Computed values

- Fm-3m KH(100) on Fm-3m MgSe(100), fit 2: r²SCAN+rVV10 ideal work of separation 0.349 J m-2, minimum interfacial distance 1.89 Å, interface dipole barrier -1.30 eV
- BaMoO3(100)/TiN(100) interface: r²SCAN+rVV10 ideal work of separation 1.78 J m-2, minimum interfacial distance 2.02 Å, work function difference (BaMoO3 minus TiN) 0.419 eV